{"compound": "dimerized (100) surface of Si0.5Ge0.5 with (2×1) periodicity and one hydrogen atom adsorbed on each dimer atom", "system": "surface Si atom (bonded to H, Si and Ge, and to O of the adsorbate; level with the adsorbate-free surface's top heavy atom) beside reacted tBuOH (split into C4H9O (on Si) and H (on Ge)), adsorbed at an areal density of 0.82/nm²", "method": "PBEsol ΔSCF on r²SCAN+rVV10 geometries", "remark": "one random arrangement of the alloy; other products may be lower", "EB(Si 2p3/2) (adsorbate-free surface E_vac = 0, calibrated to one experimental line) [eV]": 104.85, "Si 2p3/2 relative binding energy (substrate line set to zero) [eV]": 0.77}